DFT results

DFT-LDA predicts that h-BN-type magnesia has an energy difference ΔE vs. the rock salt (B1) structure of 78.36 meV/atom.